At the HSE06 level, Y3Ru (space group Pnma) (r2SCAN structure, axes c < a < b) shows a ballistic conductance per area (across the (001) plane) of 0.217 ×10¹⁵ S/m², a ballistic conductance per area (across the (100) plane) of 0.168 ×10¹⁵ S/m², a ballistic conductance per area (across the (010) plane) of 0.229 ×10¹⁵ S/m², a ballistic conductance per area (across the (110) plane) of 0.190 ×10¹⁵ S/m², a ballistic conductance per area (across the (101) plane) of 0.198 ×10¹⁵ S/m² and a ballistic conductance per area (across the (011) plane) of 0.216 ×10¹⁵ S/m².

At the r2SCAN + dilute-defect thermodynamics level, nickel monosilicide (NiSi) (space group Pnma) (0.2 at.% excess Ni) (remark: this method missed its lab check on diffusion in compounds; a lower path may exist) shows an effective activation energy at 300 °C of diffusion by the Ni vacancy, formation plus migration (along b) of 4.34 eV and an effective activation energy at 300 °C of diffusion by the Si antisite-vacancy pair, formation plus migration (along b) of 8.20 eV.

At the HSE06 ΔSCF level, an O atom (bonded to 2 Si at 1.62 to 1.67 Å with an angle of 119°; 1.4 Å from the defect's centre; 1.3 Å into the Si from the interface) at a regular Si-Si bond with added H and NH2 (charge 0; 0.4 Å into the Si from the interface) in a stack of SiO2 on Si(001) (model 2) (remark: atoms' shifts narrowly missed their lab check; one small model of the interface; includes this model's interface dipole) shows a core-level O 1s binding-energy shift (relative to the mean line inside the amorphous SiO2 without the defect) of -1.65 eV.

According to rev-vdW-DF2, an ordered monolayer of the thiol C8H18S (R-SH → RS* + H*, R = octyl, H* on a surface anion) on clean Cu<sub>2</sub>O(111) (3.23 molecules per nm², 1 per cell) (remark: a non-stoichiometric surface may be more stable; includes a rearrangement of the surface) has a number of gauche bonds in the tails of 0 per cell, a mean number of bonds to the surface of 2 per molecule and a mean bond length from the molecule's S to the surface's Cu of 2.19 Å.

According to CCSD(T)//ωB97X-D3(BJ), the gas-phase dissociative ionization e⁻ + WHCl2 → WCl2⁺ + H + 2 e⁻ (remark: not checked against measurements) has a thermochemical threshold energy at 0 K of 10.93 eV.

According to ωB97M-V/SMD//B3LYP-D4, aqueous Si-N acid hydrolysis of Si(NH<sub>2</sub>)F<sub>2</sub>-NH<sub>2</sub> (SiN cluster model) with H<sub>3</sub>O⁺ (3 further explicit waters, etchant at 1 mol/L, associative path) (remark: this method missed its lab check; no saddle was found, so a constrained structure stands in for it) has an electronic energy of the first transition state relative to the separated reactants (Si-O forms) of -33.7 kJ/mol.

According to HSE06 on r2SCAN geometries, ZnO (P63mc) with Sn on 2.08% of the Zn sites (8.8×10²⁰ cm⁻³) (periodic array of neutral dopants, at the undoped r2SCAN lattice, no spin-orbit coupling) (remark: not checked against measurements; one dopant per cell can't show mixed charge states) has a number of free carriers per dopant in the host's bands of 0.00.

At the ωB97M-V/C-PCM//B3LYP-D4 level, the transformation of HF plus GeH<sub>3</sub>(GeH<sub>3</sub>) into GeH<sub>2</sub>F(GeH<sub>3</sub>) plus H<sub>2</sub> under aqueous conditions (undissociated molecules at 1 mol/L in pure water, no explicit solvent) (remark: checked against only a few measurements) shows a Gibbs energy of reaction at 25 °C of -27.6 kJ/mol.

According to r2SCAN, a vacancy of O next to interstitial H in β-Ga2O3 (space group C2/m) (on the O site with 3 Ga neighbours at a mean 1.91 Å, net spin 1 μB at charge +2 and 0 μB at charge +1, in a metastable form at charge +1) (remark: one charge is never the lowest (negative U); the pair isn't bound at some charges; this method missed its lab check) has a transition level above valence band (+2/+1) of 1.30 eV and a transition level below conduction band (+2/+1) of 1.72 eV.

At the PBEsol level, Mo on the Ga site in ZB gallium monoarsenide (charge -1) (remark: from a small supercell, whose images affect the defect strongly) shows a distance from Mo to As (the 4 nearest As) of 2.41 Å.

At the LDA level, wurtzite Al<sub>0.67</sub>Sc<sub>0.33</sub>N doped with 12.5% Lu on the cation sites (stress-free, one quasi-random Al26Sc16Lu6N48 cell, single domain) (remark: not checked against measurements) shows a piezoelectric constant e33 of 3.45 C/m², a piezoelectric constant e31 of -0.91 C/m², a piezoelectric constant e15 of -0.19 C/m² and a piezoelectric constant e31,f of a clamped film of -4.14 C/m².

According to rev-vdW-DF2//r2SCAN+rVV10, the etch step *ReO + *O → ReO2(g) (the Re is an adatom, and takes O from the terrace) on Re(0001) + 1.0 O nm⁻² (terrace) (1.05 nm² cell) (remark: not checked against measurements) has an activation barrier of 0.62 eV and a reverse barrier (from the adsorbed products) of 0.31 eV.

According to detailed balance with unit sticking on optB88-vdW//rev-vdW-DF2, surface-bound TaI<sub>5</sub> on aluminum-terminated Al<sub>3</sub>Ta(110) (remark: the same calculation in rev-vdW-DF2 missed its lab check on binding energies; some starts fell apart, so it may be short-lived) has a log10 of the desorption rate constant in s⁻¹ (200 °C) of -9.8, a log10 of the desorption rate constant in s⁻¹ (300 °C) of -5.0 and a log10 of the desorption rate constant in s⁻¹ (400 °C) of -1.7.

At the PBEsol + defect scattering theory level, a Si-on-Zr antisite defect in dizirconium silicide (Zr<sub>2</sub>Si) (space group I4/mcm) (remark: not checked against measurements) shows a residual resistivity in the dilute limit (averaged over directions) of 28.5 μΩ cm per at.%.

According to rev-vdW-DF2, O<sub>2</sub>(ads) → 2 O(ads) on Ru(0001) covered with 5.9 C<sub>2</sub>H<sub>5</sub> nm⁻² (1.02 nm² cell) (remark: this method missed its lab check on clean surfaces' barriers; an adsorbed state may be short-lived; no saddle was found on the path) has an energy of the proposed path's top above the adsorbed reactant of 0.01 eV.

At the r2SCAN level, an O atom (bonded to 1 In, 1 Ga and 1 Zn; 3.69 Å from the defect) at interstitial H (charge -1; as H on metal; nearest metals In at 1.8 Å, In at 2.9 Å, Zn at 3.3 Å, In at 3.4 Å and Zn at 3.5 Å) in InGaZnO<sub>4</sub> in a low-density amorphous state at 5.24 g/cm³ (remark: not checked against measurements; a learned potential made the glass; usually not the lowest form at this charge; without the cell's charged background, about 0.2 eV higher per unit of positive charge; with the core hole its sign may differ) shows an initial-state O 1s binding-energy shift (relative to its element's mean in the defect-free film) of -0.51 eV and an initial-state O 1s binding-energy shift (relative to the same atom without the defect) of -0.05 eV.

According to r2SCAN, a Zn atom (neighbours O at 1.96, 2.00, 2.07 and 2.16 Å; H at 1.72 Å; nearest metal Zn at 2.81 Å; 1.72 Å from the defect) at interstitial H (charge -1; as H on metal; nearest metals Zn at 1.7 Å, Zn at 1.8 Å, In at 2.1 Å, In at 3.1 Å and In at 3.3 Å) in amorphous InGaZnO_x (In/Ga/Zn molar ratio 2/1/1) (remark: such values missed their lab check; a learned potential made the glass; usually not the lowest form at this charge) has a quadrupole coupling C_Q of ⁶⁷Zn of 16.8 MHz and a field-gradient asymmetry η of 0.54.

According to r2SCAN+rVV10//rev-vdW-DF2, CH3C(CH)CH3 adsorbed on Si-terminated hexagonal MoSi2(10-11) (remark: the same calculation in rev-vdW-DF2 missed its lab check) has a formation energy (against CH4(g) and H2(g)) of 2.91 eV.

According to HSE06, Al on Si's site next to interstitial C in 4H-SiC (space group P63mc) (4H polytype, charge 0, spin 1/2, on the quasi-cubic site of Si, about Cs symmetry, nucleus: Si with 5 C at 1.84 to 1.98 Å, 1.98 Å from the atom with the most spin) (remark: the isotropic part lacks core polarization) has a principal ²⁹Si hyperfine value (smallest in size) of 27.6 MHz, a principal ²⁹Si hyperfine value (middle in size) of 31.1 MHz and a principal ²⁹Si hyperfine value (largest in size) of 34.7 MHz.

According to r2SCAN with spin–orbit coupling + Boltzmann transport with a constant mean free path, maldonite (Au<sub>2</sub>Bi) (r2SCAN structure) (remark: the same calculation in r2SCAN missed its lab check) has an ordinary weak-field Hall coefficient at 295 K (negative if electron-like) of 3.11 ×10⁻¹⁰ m³/C.

According to RPBE//rev-vdW-DF2, the reaction Al(CH3)2F* → Al(CH3)F* + CH3* on Mo(111) (remark: the saddle has no imaginary mode on a rigid slab) has an activation barrier from the adsorbed reactant of 0.57 eV and an energy of the transition state relative to the gas-phase reactant of -1.40 eV.

According to r2SCAN+rVV10, a free-standing (100) slab of nonpolar orthorhombic (Pbcn) HfO<sub>2</sub> with 6 cation layers (indexed on a 4.9 × 5.7 × 5.2 Å cell, at +1.5% biaxial strain, bare) (remark: not checked against measurements; the k-mesh can miss a band edge) has an ionisation energy (mean of both faces) of 7.79 eV, an electron affinity (mean of both faces) of 3.08 eV and a calculated band gap (counting any surface states) of 4.70 eV.

According to a collision-limit estimate on PBE0-D3(BJ), the gas-phase reaction GeCl2(NH2Me) → GeCl2 + MeNH2 (remark: not checked against measurements) has a log10 of an upper bound on the high-pressure rate constant in s⁻¹ (200 °C) of 6.2, a log10 of an upper bound on the high-pressure rate constant in s⁻¹ (300 °C) of 8.2 and a log10 of an upper bound on the high-pressure rate constant in s⁻¹ (400 °C) of 9.6.

According to RPBE//r2SCAN+rVV10, the etch step (*O)3Si(OH) + HF(g) + H2O(g) → (*O)2SiF(OH) + *OH + H2O(g) (HF breaking the Si-O back bond, with H2O as the proton's relay) on amorphous SiO<sub>2</sub> surface with 1.4 free OH/nm² (at the Si that starts bonded to O at 1.62, O at 1.63, O at 1.65 and O at 1.66 Å, whose 1.66 Å bond breaks, 1.45 nm² cell) (remark: r2SCAN+rVV10 missed its lab check on barriers; one patch of a glass that a learned potential made; one site of one small amorphous model; the surface is metastable, as it has a lower form) has a transition-state energy (relative to the separated reactants) of 0.45 eV and a reverse barrier (from the adsorbed products) of 2.00 eV.